Computed values

Calculations on CdSb-type ZnSb with HSE yield a calculated least direct gap of 0.95 eV, a calculated band gap with spin-orbit coupling of 0.59 eV, a density of 6.29 g/cm³ and an energy above competing phases of -2 meV/atom. Experiment gives it a band gap of 0.5 eV (298 K) and a density of 6.33 g/cm³ (300 K).

With HSE, we obtain for TlPb2InSe4 [C2/m] a calculated least direct gap of 1.07 eV.

Calculations on B2BiAs [P-4m2] with HSE yield a calculated least direct gap of 1.29 eV.

Calculations on Ca6NbO8 [Cmmm] with HSE yield a calculated least direct gap of 1.44 eV.

Calculations on CoIrSb6 [Pccm] with HSE yield a calculated least direct gap of 0.55 eV and a calculated band gap with spin-orbit coupling of 0.54 eV.

Calculations on Ca4SnO5 [I4/m] with HSE yield a calculated least direct gap of 2.62 eV and a calculated band gap with spin-orbit coupling of 2.49 eV.

With HSE, we obtain for KBaTiNbO6 [R3m] a calculated least direct gap of 3.72 eV and a calculated band gap with spin-orbit coupling of 3.70 eV.

With r²SCAN, we obtain for ScVN2 [P6_3/mmc] a calculated least direct gap of 0.05 eV.

With r²SCAN+rVV10, we obtain for NaPS2 [Cc] a calculated least direct gap of 1.83 eV.

Calculations on Ta9Co8CuGa2Ge7 [I-4m2] with HSE yield a calculated least direct gap of 0.76 eV.

Calculations on MgScCrS4 [Imma] with HSE yield a calculated least direct gap of 2.67 eV.

Calculations on MgGaON [Pca2_1] with r²SCANh yield a calculated least direct gap of 3.39 eV, a calculated band gap with spin-orbit coupling of 3.38 eV, a density of 4.43 g/cm³ and an energy above competing phases of 134 meV/atom.